{"compound": "α-cristobalite SiO2(101) surface with a single-silanol density of 4.9 nm⁻²", "system": "reaction O-GaMe2* → O-Ga(CH2)* + CH4 (hydrogen transfer between ligands; following O-H* + GaMe3 → O-GaMe2* + CH4; the grafted Ga is bonded to one O and one OH of the surface), A = 1.63 nm² per surface cell", "method": "transition-state theory on HSE06-D3(BJ)//r2SCAN+rVV10", "remark": "not checked against measurements; a lower path may exist", "log10 of the rate constant in s⁻¹ at 100 °C": -35.4, "log10 of the rate constant in s⁻¹ at 200 °C": -25.1, "log10 of the rate constant in s⁻¹ at 300 °C": -18.4, "log10 of the rate constant in s⁻¹ at 400 °C": -13.6}
{"compound": "clean Si(001)-2×1", "system": "reaction Si3H8(g) → SiH(SiH3)2* + H* (dissociative adsorption; SiH(SiH3)2 goes to the Ge atom and H to the Si atom) at neighbouring atoms of two dimers in one row (bare Si and bare Ge), 2.36 nm² cell", "method": "transition-state theory on HSE06-D3(BJ)//r2SCAN+rVV10", "remark": "r2SCAN+rVV10 missed its lab check on barriers; a state with two lone dangling bonds may have a lower, spin-polarized form", "log10 k_ads→TS (k in s⁻¹) at 800 °C": 9.9, "log10 k_ads→TS (k in s⁻¹) at 1000 °C": 10.3}
{"compound": "H-covered Si(001)-2×1, strained by +1.5% in its plane", "system": "reaction Si2H6(g) + H* → SiH3* + SiH4(g) (exchange with a surface group; the molecule's Si atom gives one of its own H atoms to the leaving group, and takes the surface's) at a surface Si atom, 2.44 nm² cell", "method": "transition-state theory on ωB97M-V//r2SCAN+rVV10 with a CCSD(T) cluster correction", "remark": "not checked against measurements", "log10 k_ads→TS (k in s⁻¹) at 800 °C": 3.1, "log10 k_ads→TS (k in s⁻¹) at 1000 °C": 4.6}